Ir_2 on clean monoclinic HfO2(-111); r2SCAN+rVV10 (remark: this method missed its lab check; reactions weren't searched for, so a lower one may exist); energy of the surface-bond-breaking configuration relative to the lowest-energy intact configuration -0.13 eV